formula & symmetry & case & lab value & theory & Curie-Weiss temperature from energy mapping [K] \\
\hline
Fe₂MoO₆ & R3m & transition: Curie & - & r²SCAN fit to orders & -1675 \\
MnGeO₄ & I4₁md & transition: Néel & - & r²SCAN fit to orders & -136 \\
Mn₂F₅ & Cmmm & - & Mn2F5 (phase not stated): Curie-Weiss temperature -45 K (magnetic susceptibility) & r²SCAN+U fit to orders & 633 \\
CuCr₂S₃Br & R3̄m & - & - & r²SCAN+rVV10 fit to orders & 143 \\